Computed values

| crystal | case | method | remark | stable charge with the Fermi level at the VBM of Si0.75Ge0.25 [e] | stable charge with the Fermi level at the CBM of Si0.75Ge0.25 [e] |
|---|---|---|---|---|---|
| Si vacancy with added H near the interface of HfO2/SiO2 on Si0.75Ge0.25(001) strained to Si | 3.1 Å beneath interface 1 in Si0.75Ge0.25, upper (001) Si0.75Ge0.25–SiO2 interface | HISS | one site in one model; shallow levels aren't counted; a charge that is stable in HSE06 wasn't tried in r2SCAN | -3 | -4 |
| undercoordinated Si atom with a dangling bond and bonds to one Ge and two Si near the interface of nitrogen-incorporated SiO2 on Si0.75Ge0.25(110) constrained in plane to the Si lattice | 0.7 Å from interface 1 on the Si0.75Ge0.25 side | r²SCAN | one site in one model; shallow levels aren't counted | 0.00 | -1 |
| interstitial H near the interface of fully strained Si0.75Ge0.25 on Si(001) | depth 4.1 Å in Si0.75Ge0.25 from interface 1, 1 Ge + 1 Si neighbours for q = +1, 1 Si for q = -1 | HSE | one site in one model; shallow levels aren't counted | 1 | -1 |